| Formula | System | Functional | Bond length C-C (at the defect) [Å] | Net spin moment [μB] |
|---|---|---|---|---|
| 4H-SiC | silicon-site scandium neighboring a carbon interstitial, 4H structure, net charge -2, Cs-symmetric geometry | r2SCAN meta-GGA | 1.384 | 1 |